[DFT-r2SCAN] Cu₂Al₃ (space group #164), Al interstitial, in an interstitial hole (non-split), lowest formation energy among the sites found: relaxation volume (135-site supercell) = 11.6 Å³, Bader charge of the interstitial Al atom = -0.03 e
[r2SCAN+rVV10] magnesium-doped HfO₂ in the polar Pca2_1 phase, Mg on 3.12% of cation sites with compensating V_O on 1.56% of O sites, +3% biaxially strained (001) film, disorder represented by a single Hf₃₁MgO₆₃ SQS, concerted polarization flip, polar and spacer layers exchanging roles (remark: not checked against measurements): energy of the reversed state relative to the start, with the dopants left in place = 8.0 meV per formula unit, spontaneous polarization (half the charge switched along c) = 38.7 μC/cm²
[DFT-r2SCAN] amorphous In-Ga-Zn oxide (In:Ga:Zn = 3:1:2), O atom (bonded to 2 In, 1 Ga and 1 Zn; 3.63 Å from the defect) at interstitial H (charge -1; as a hydroxyl; nearest metals Ga at 2.4 Å, In at 2.6 Å, Zn at 2.7 Å, In at 2.7 Å and In at 2.9 Å) (remark: such values missed their lab check; a learned potential made the glass; metals trap two of the electrons, and in HSE06 such forms are almost never as stable as charge +1; includes a lasting rearrangement of the glass): quadrupole coupling C_Q of ¹⁷O = -2.07 MHz, field-gradient asymmetry η = 0.67
[detailed balance with unit sticking on rev-vdW-DF2] CH₃C(CH₂)CH₃ adsorbed on the Mo(321) surface (remark: this method missed its lab check on binding energies): log10 of the desorption rate constant in s⁻¹ (200 °C) = -0.7, log10 of the desorption rate constant in s⁻¹ (300 °C) = 2.4, log10 of the desorption rate constant in s⁻¹ (400 °C) = 4.5
[harmonic transition-state theory on optB88-vdW//rev-vdW-DF2] cyclo[CH(CH₂CH₃)CH₂CH₂CH₂CH₂CH₂]* → cyclo[C(CH₂CH₃)CH₂CH₂CH₂CH₂CH₂]* + H* on Ru(101̄1) (remark: the same calculation in rev-vdW-DF2 missed its lab check on barriers): log10 of the forward rate constant in s⁻¹ (200 °C) = 3.4, log10 of the forward rate constant in s⁻¹ (300 °C) = 5.0, log10 of the forward rate constant in s⁻¹ (400 °C) = 6.1, log10 of the backward rate constant in s⁻¹ (300 °C, per site at unit coverages) = 6.4, log10 of the reaction probability per collision from the gas (300 °C) = -1.8
[PBE0-D3(BJ)] gaseous [CH3][N]1[SiH]2[N]([CH3])[C]12[CH3]: C-H distance = 1.09 Å, shortest C-N distance = 1.320 Å, longest C-N distance = 1.43 Å, Si-N distance = 1.89 Å, Si-H distance = 1.53 Å, Si-C distance = 2.34 Å
[HSE06 on r2SCAN geometries] amorphous gallium zinc oxide with an atomic Ga:Zn ratio of 1:5, O atom (bonded to 4 Zn; 2.07 Å from the defect) at an O vacancy holding two H (charge +2; as one H on metal and a hydroxyl; the missing O was bonded to 4 Zn; nearest metals Zn at 2.1 Å, Zn at 2.2 Å, Zn at 2.3 Å, Zn at 2.8 Å and Zn at 3.7 Å) (remark: such values missed their lab check; a learned potential made the glass): quadrupole coupling C_Q of ¹⁷O = -3.53 MHz
[RPBE ΔSCF on r2SCAN+rVV10 geometries] adsorbate-free W (110) facet, O atom (in CO; bonded to C, and to 2 W of the surface) of the adsorbed product of the step Mo(CO)6 → Mo(CO)5* + CO*, coverage 0.88 × 10¹⁴ cm⁻² (remark: not checked against measurements; the product may have lower forms): core-level O 1s binding-energy shift (relative to O bonded to C in gaseous hexacarbonylmolybdenum, after adding the adsorbate-free surface's work function) = -3.05 eV
[LAK on r2SCAN geometries] amorphous indium gallium oxide with an atomic In:Ga ratio of 2:1, O vacancy (charge +1; the missing O was bonded to 3 In and 1 Ga; nearest metals In at 1.9 Å, In at 2.1 Å, Ga at 2.2 Å, In at 2.7 Å and Ga at 3.3 Å) (remark: not checked against measurements; a learned potential made the glass; this form is never the stable one in HSE06): standard deviation of the whole ESR pattern from In, Ga and H hyperfine splittings = 375.2 mT, standard deviation of the whole ESR pattern from In, Ga and H hyperfine splittings (without the nucleus that adds most) = 79.5 mT, participation ratio of the spin (as a share of a cell of about 180 atoms) = 0.043
[PBEsol + Boltzmann transport with a constant mean free path] La₅B₂N₆ (space group #12), r²SCAN geometry, b < c < a setting (remark: the same calculation in r2SCAN missed its lab check; so anisotropic that a polycrystal's value can lie far from the mean): ordinary weak-field Hall coefficient at 295 K (negative if electron-like) (averaged over directions) = -17.7 ×10⁻¹⁰ m³/C
[DFT-r2SCAN] InGaZnO4 (space group P2/m), interstitial F, with its cations ordered, net spin 1 μB at charge 0 and 0 μB at charge -1 (remark: this method missed its lab check): transition level above valence band (0/-1) = 0.14 eV, transition level below conduction band (0/-1) = 1.65 eV
[transition-state theory on rev-vdW-DF2//r2SCAN+rVV10] amorphous TiO₂ surface bearing 4.1 OH groups per nm², reaction O-H* + HfCp(OMe)3 → O-Hf(C5H5)(OMe)2* + MeOH (HfCp(OMe)3 = (cyclopentadienyl)trimethoxohafnium), 1.46 nm² supercell, gas pressure 10 Pa (remark: this method missed its lab check on sticking probabilities; one patch of a glass that a learned potential made; with estimated vibrations): Arrhenius activation energy of the reaction from the adsorbed state (250 °C) = 0.25 eV, log10 of the rate constant of the reaction from the adsorbed state in s⁻¹ (250 °C) = 10.3, log10 of the reverse rate constant in s⁻¹ (250 °C) = 8.3, log10 of the reaction probability per collision (250 °C) = 0.0
[binary-encounter-Bethe (BEB) theory on Hartree-Fock orbitals with an ωB97M-V threshold] gaseous Ru(allyl)Cl(CO)3, name: (allyl)tricarbonylchlororuthenium (remark: not checked against measurements; Hartree-Fock's electronic state may differ from DFT's): electron-impact ionization rate coefficient (Maxwellian electrons, kT = 2 eV) = 4.8e-16 m³/s, electron-impact ionization rate coefficient (Maxwellian electrons, kT = 3 eV) = 3.9e-15 m³/s, electron-impact ionization rate coefficient (Maxwellian electrons, kT = 5 eV) = 2.5e-14 m³/s, electron-impact ionization rate coefficient (Maxwellian electrons, kT = 10 eV) = 1.4e-13 m³/s
[PBEsol ΔSCF on r2SCAN geometries] diamond cubic Si (space group Fd-3m), C on Si's site next to Ga on Si's site, charge -1, atom: C with 3 Si at 1.97 Å and 1 Ga at 2.15 Å, part of the defect (remark: such values missed their lab check; one k-point can split like atoms by about 0.3 eV): core-level C 1s binding-energy shift (relative to C on Si's site at charge 0) = -0.76 eV
[optB88-vdW//r2SCAN+rVV10] amorphous HfO₂ surface bearing 6.7 OH groups per nm², reaction O-H* + HfCl4 → O-HfCl3* + HCl at a full inhibitor layer of butylphosphonic acid (bound by BuPO3H2 + OH* → PC4H10O3* + H2O; 3.3 per nm²), less one molecule per cell,, A = 1.19 nm² per cell (remark: not checked against measurements; one patch of a glass that a learned potential made): reaction energy (from the separated reactants to the separated products) = -1.17 eV
[ωB97M-V/SMD//B3LYP-D4] the aqueous cleavage of the Ge-O bond of Ge(OH)3-OSi(OH)3 (a cluster model of SiGe's oxide) by H3PO4, 3 further explicit waters, etchant at 1 mol/L, an alternative to the lowest path found, associative path (remark: this method missed its lab check): Gibbs energy barrier at 25 °C (largest rise from the reactants or any minimum reached first) = 41.4 kJ/mol
[DFT (LDA)] Ba-substituted perovskite SrTiO₃ (4 Ba on Sr sites per 8 formula units), one quasi-random cell, (001) film at 0% biaxial strain, space group Cc, pseudocubic axes a ≤ b (remark: not checked against measurements; for one orientation of the dopants; omits the quantum motion that keeps real SrTiO3 non-polar; includes local shifts around the defects): mean polar displacement of Ti along a = 0.048 Å, mean polar displacement of Ti along b = 0.048 Å, mean polar displacement of Ti along c = 0.052 Å
[scalar-relativistic r2SCAN] isolated neutral He–Hf atom pair, lowest-energy state found, with respect to the isolated atoms (remark: not checked against measurements): interaction energy (0.35 Å apart) = 656.4 eV, interaction energy (0.4 Å apart) = 463.8 eV, interaction energy (0.45 Å apart) = 334.8 eV, interaction energy (0.5 Å apart) = 245.5 eV
[r2SCAN ΔSCF on r2SCAN+rVV10 geometries] adsorbate-free Cu (111) facet, surface Cu atom (bonded to 9 Cu, and to N of the adsorbate; 0.3 Å above the adsorbate-free surface's top heavy atom) beside intact adsorbed SiMe3(NMe2), coverage 1.14 × 10¹⁴ cm⁻² (remark: its lab check passed, but had no case like this): core-level Cu 2p3/2 binding energy (from the Fermi level, calibrated to one measured line) = 932.38 eV, core-level Cu 2p3/2 binding-energy shift (relative to the substrate's own line) = -0.42 eV, initial-state part of the Cu 2p3/2 shift (relative to the substrate's own line) = -0.45 eV, final-state (screening) part of the Cu 2p3/2 shift (relative to the substrate's own line) = 0.03 eV
[transition-state theory on r2SCAN+rVV10] SiO₂(101) surface in the α-cristobalite phase with a silanol number of 4.9 OH/nm² (single silanols), etch step (*O)3Si(OCH3) + HF(g) → (*O)2SiF(OCH3) + *OH (HF breaking the Si-O back bond), simulation cell of 1.63 nm² (remark: this method missed its lab check on barriers): log10 of the rate of crossing the barrier in s⁻¹ (from the gas at 1 Torr, per free site, 250 °C) = -5.7, log10 of the rate of crossing the barrier in s⁻¹ (from the gas at 1 Torr, per free site, 600 °C) = -2.5, log10 of the rate constant of crossing the barrier in s⁻¹ (from the adsorbed state, 25 °C) = -13.7, log10 of the rate constant of crossing the barrier in s⁻¹ (from the adsorbed state, 250 °C) = -2.4, log10 of the rate constant of crossing the barrier in s⁻¹ (from the adsorbed state, 600 °C) = 3.6
[ωB97X-D3(BJ)] gaseous InBr2I⁺, doublet, cation of: dibromoiodoindium: harmonic wavenumber (mode 1 of 6 in ascending order) = 42 cm-1, harmonic wavenumber (mode 2 of 6 in ascending order) = 64 cm-1, harmonic wavenumber (mode 3 of 6 in ascending order) = 96 cm-1, harmonic wavenumber (mode 4 of 6 in ascending order) = 162 cm-1, harmonic wavenumber (mode 5 of 6 in ascending order) = 230 cm-1, harmonic wavenumber (mode 6 of 6 in ascending order) = 351 cm-1
[r2SCAN+rVV10] PH3 adsorbed on bare Cu2O(111), coverage 0.81 per nm², intact (remark: distant slab atoms move, so it may depend on the cell's size; the surface is metastable, as it has a lower form): deformation energy of the surface = 0.31 eV, deformation energy of the adsorbate = 0.07 eV, interaction energy of the deformed adsorbate and surface = -2.01 eV, nonlocal dispersion term of the adsorption energy = -0.18 eV, zero-point energy change on adsorption = 0.09 eV, highest harmonic wavenumber of the adsorbate = 2450 cm-1
[DFT-r2SCAN] Ge-doped monoclinic ZrO₂ (P21/c) with 18.8% of cation sites substituted, stress-free, Zr₂₆Ge₆O₆₄ SQS supercell, one configuration (remark: not checked against measurements; the monoclinic phase is strongly distorted): mean optical permittivity = 4.73
[r2SCAN-D4//ωB97X-D3(BJ)] gas-phase EI fragmentation WOS₂ + e⁻ → [WOS]⁺ + S + 2e⁻ (remark: not checked against measurements): thermochemical threshold energy at 0 K = 13.12 eV